bare W(110) surface, (cyclopentadienyl)tris(dimethylamido)hafnium adsorbed on a full inhibitor layer of bis(dimethylamino)dimethylsilane (bound by SiMe2(NMe2)2 → SiC4H12N* + C2H6N*; 1.3 per nm²), less one molecule per cell,, surface cell area 1.48 nm² | r2SCAN+rVV10 | shortest distance from the molecule's C to the surface's W 2.14 Å | height of the precursor's Hf above the undisturbed layer's top heavy atom 0.8 Å | net Bader charge of the adsorbed molecule -1.04 e